Q: What does PBEsol give for the RuAl(110) (CsCl-type) / TaN(111) (rock-salt, 7 atomic layers, N-terminated) / RuAl(110) (CsCl-type) stack (listed from the bottom up, matched at 8:12:8 surface cells, strained by up to 3%, each crystal's close-packed rows turned from the last one's by 7° then 7°) (remark: the same calculation in r2SCAN missed its lab check; an idealized interface; a layer is distorted or partly rebuilt; this functional has a lower form; counted to the lower form of the bare face)?
A: The Wad at the lower RuAl/TaN interface is 1.29 J/m^2 and the Wad between TaN and the overlying RuAl is 1.27 J/m^2.